{"compound": "beta-W (110)", "method": "GGA-PBE", "surface energy [J/m2]": 3.50, "measured": "W (Im-3m): mean surface energy 3 J/m²"}